compound, space group, case, theory, remark, result, observed
rhombohedral AgF₂Tl, No. 166, -, hybrid DFT (HSE06), -, calculated bandgap 2.5 eV, -
orthorhombic HfLu₂S₅, No. 63, -, DFT (r2SCAN), -, magnetic moment per atom 0.0 μ_B/atom, -
TiMnCoNiSb2, R3m, -, DFT (r2SCAN), -, enthalpy of formation -0.5 eV per atom, -
cubic Mg₃₂OTe₃₁, No. 215, -, r2SCAN+rVV10, -, shear modulus 14 GPa; modulus of elasticity in tension 36 GPa, -
monoclinic HfO₆Sr₂Ti, No. 14, -, r2SCAN+U, -, enthalpy of formation -3.6 eV per atom, -
tetragonal Ba₃O₆Zr₂, No. 139, -, DFT (r2SCAN), -, magnetic moment per atom 0.0 μ_B/atom, -
orthorhombic LaPbS, No. 59, -, HSE06 with spin-orbit coupling, -, calculated bandgap 0.0 eV, -
rhombohedral As₂₄Co₇Cr, No. 148, -, DFT (r2SCAN), the magnetic order is undecided, magnetic moment per atom 0.1 μ_B/atom, -
rhombohedral AlF₁₅Rh₂Y₂, No. 167, -, DFT (r2SCAN), -, bulk modulus B 26 GPa, -
wurtzite-stannite CdCu₂S₄Si, -, -, hybrid DFT (HSE06), -, calculated bandgap 2.4 eV, "band gap = 2.45 eV (wurtz-stannite, 300 K, indirect)"
(100)-oriented lanthanum iron oxide perovskite surface, No. 62, -, r2SCAN+U+rVV10, -, VBM depth below vacuum 5.8 eV, -
triclinic BiCa₉Li₂Ni₄O₃₂Si₈, No. 1, -, DFT (r2SCAN), -, calculated smallest direct gap 0.38 eV, -
(211)-oriented tetragonal RuTcV₆ surface, No. 139, -, DFT (r2SCAN), -, surface energy σ 3.4 J/m^2, -
monoclinic Ba₇Bi₂KSbTe₃, No. 11, neutral Va_Te defect, r2SCAN+rVV10, -, total magnetic moment difference (cell with one vacancy minus perfect cell) 0.00 Bohr magnetons, -
double perovskite CdO₆Sr₂Te, -, -, r2SCAN+rVV10, -, magnetic moment per atom 0.0 μ_B/atom, -
orthorhombic Ca₉O₁₂Y₂, No. 63, -, hybrid DFT (HSE06), -, mean atomic volume 14 Å^3/atom, -